Calculated properties

crystal	symmetry	system	theory	remark	shortest distance from Zr to the nearest Zr [Å]	shortest distance from Zr to the nearest Si [Å]	shortest distance from Si to the nearest Si [Å]
zirconium silicide ZrSi2	Cmcm	antisite mixing between the sublattices, long-range atomic order 0.49, ordered limit 1, random limit 0	PBEsol	the lattice partly rebuilt itself on relaxing; a cell changed shape, which a film might not allow; not fully relaxed	2.88	2.54	2.28